{"formula": "Cu2InAlS4 (copper indium aluminum sulfide)", "sg": "I-42m, No. 121", "xc": "GW (G0W0@r2SCAN)", "calculated Eg [eV]": 1.81}